| Formula | Symmetry | System | Functional | Remark | Result |
|---|---|---|---|---|---|
| AuPt3Sb8 | R-3 | (0001) face, 7.5 Å film | HSE06 | doubtful: it includes the strain energy of another functional's geometry | surface formation energy 1.24 J/m^2 |
| Mo2NbW | P4/mmm | neutral Mo-on-W antisite defect, 32-atom cell | HSE06 | - | mean density of states in a window of roughly ±0.4 eV centred on EF 0.398 states/eV per atom |
| CuNb2Se6 | - | S substituting for Se (site 2 of 3) in a sheet, 1 in 18 | HSE06 | - | energy of substitution -0.17 eV |
| As2SbSn4 | I-42m | - | PET-OMat-S (machine-learned potential) | - | c11 40.51 GPa; c12 40.41 GPa; c13 23.80 GPa; c33 33.37 GPa; c44 0.29 GPa |
| Nb2NiPt | P4/mmm | neutral Pt-on-Nb antisite defect, 32-atom cell, from the pure elements | PBEsol | - | energy of formation -0.05 eV |
| InLuO3 | Pnma | (100) face, 11.4 Å film | vdW-DF2 | - | valence band maximum below the vacuum level 6.31 eV |
| Ba3EuH4Cl4 | I4mm | - | PBEsol | - | average volume per atom 21.1 Å³/atom |
| Sr3CaAl8 | Cm | neutral Al vacancy (site 1 of 4), 36-atom cell | PBEsol | - | mean density of states in a window of roughly ±0.4 eV centred on EF 0.511 states/eV per atom |
| Y3Fe4Si4 | I-43m | neutral Y-on-Fe antisite, 33-atom cell, from the pure elements | PET-OMat-S (machine-learned potential) | - | energy of formation 3.57 eV |
| Cu2HgSnTe4 | I-42m | Ge-on-Te substitution, 1 in 16 | PBEsol | - | energy of substitution 1.16 eV |
| Ni3Ti-type Pt3Ti | - | - | optB88-vdW | - | mean density of states in a window of roughly ±0.4 eV centred on EF 0.569 states/eV per atom |
| Sc4FeAl3 | P4/mmm | - | WC | - | mean density of states in a window of roughly ±0.4 eV centred on EF 0.490 states/eV per atom |
| NbS3Te3W2 | Cm | - | vdW-DF | - | mean density of states in a window of roughly ±0.4 eV centred on EF 0.349 states/eV per atom |
| CdMg4Mn3S4Te4 | Cm | - | SevenNet-0 (machine-learned potential) | - | arithmetic mean of the Voigt and Reuss shear moduli 11.36 GPa; VRH Young's modulus 31.35 GPa; Γ-point frequency of the computational cell's topmost phonon branch 315.6 cm^-1; mixing enthalpy with respect to Pmc21 MgCdSTe and Pmc21 MgMnSTe -1.64 meV atom⁻¹; isotropic Poisson ratio (VRH) 0.380; polycrystalline longitudinal sound velocity 3.947 km s⁻¹ |
| In2SSeTe | - | freestanding sheet | HSE06 | doubtful | conduction band minimum below the vacuum level 5.41 eV |
| AgBiSF2 | Cmcm | (110) surface, 11.0 Å film | HSE03 | doubtful: it includes the strain energy of another functional's geometry | surface formation energy 0.15 J/m^2 |
| Au5CuMn | P4/mmm | neutral Cu vacancy defect, 28-atom cell | PBEsol | - | mean density of states in a window of roughly ±0.4 eV centred on EF 0.314 states/eV per atom; spin polarization near the Fermi level -16.03 %; total magnetization of the cell 18.68 μB; max. atomic spin moment ms 4.239 μB |
| CoPt5 | P-62m | (10-10) face, 8.2 Å film | HSE06 | - | net magnetization 0.86 μ_B/atom |
| Ag2Te2Se | P-1 | Mn substituting for Ag (next to 3 Ag and 5 Te), 1 in 12 | r2SCAN | doubtful: the moment doesn't fit the electron count, so bands are partly filled on this k-mesh | total magnetization of the cell 4.223 μB; max. atomic spin moment ms 4.164 μB |
| anticotunnite lithium oxide | - | P-on-O substitution, 1 in 16 | HSE06 | - | cell length a 5.168 angstrom; b-axis length 3.142 angstrom; lattice parameter c 6.011 angstrom; average distance from the dopant site to its 7 nearest neighbors 2.338 angstrom; change in average atomic volume 7.913 % |
| CaH6RuSr | F-43m | - | PBEsol | - | arithmetic mean of the Voigt and Reuss shear moduli 36.60 GPa; VRH Young's modulus 90.20 GPa; Γ-point frequency of the computational cell's topmost phonon branch 1797 cm^-1; mixing enthalpy with respect to Fm-3m Sr2RuH6 and Fm-3m Ca2RuH6 10.99 meV atom⁻¹; isotropic Poisson ratio (VRH) 0.232; polycrystalline longitudinal sound velocity 5.149 km s⁻¹ |
| Cl6In2Zr | C2/m | - | HSE06 | doubtful: it includes the strain energy of another functional's geometry | formation energy from the elements -1.49 eV per atom |
| Hf5NbRu6 | Immm | neutral Ru vacancy defect (next to 6 Hf and 2 Nb), 24-atom cell, from the pure elements | PBEsol | - | energy of formation 1.85 eV |
| CrF6MgRb | P312 | - | HSE06 | - | computed bandgap energy 5.95 eV |